ordered In₀.₅Ga₀.₅P (R3̄m, no. 166), Hg_{In}, sublattice concentration 1/8
functional: LDA
remark: doubtful: it includes the strain energy of another functional's geometry
energy of substitution: 0.51 eV

AsCsK₂O₄ (I4̄2m, no. 121), (1 0 0) facet, film 6.4 angstroms in thickness
functional: HSE03
remark: doubtful: it includes the strain energy of another functional's geometry
γ_surf: 0.25 J m⁻²

S₄Se₂Sn₃ (P1̄, no. 2)
functional: PET-OMat-S+D3(BJ) (machine-learned potential)
GH: 20.67 GPa
aggregate Young's modulus Y (VRH): 52.36 GPa
ν_VRH: 0.267

CuS₇SnY₃ (P6₃, no. 173)
functional: HSE06
calculated maximum bandgap in the neighbourhood of the Fermi energy: 2.600 eV
calculated occupied-unoccupied gap: 2.600 eV